Calculated properties

[r2SCAN, with a core hole] PaPtP (P6̄m2, hexagonal), element: Pt: mean Pt 4f7/2 core-level binding energy from core-hole calculations = 72.94 eV, ΔEB of Pt 4f7/2 (max − min over sites) = 0.00 eV
[r2SCAN, with a core hole] BaPt₂P₄ (I4/mmm, tetragonal), element: Pt: mean Pt 4f7/2 core-level binding energy from core-hole calculations = 72.23 eV, ΔEB of Pt 4f7/2 (max − min over sites) = 0.00 eV
[r2SCAN, with a core hole] CaPtSi₃ (I4mm, tetragonal), element: Pt: mean Pt 4f7/2 core-level binding energy from core-hole calculations = 72.92 eV, ΔEB of Pt 4f7/2 (max − min over sites) = 0.00 eV
[r2SCAN, with a core hole] Pt₅Sn₂Bi₄ (R3̄m, rhombohedral), element: Pt: mean Pt 4f7/2 core-level binding energy from core-hole calculations = 71.78 eV, ΔEB of Pt 4f7/2 (max − min over sites) = 0.48 eV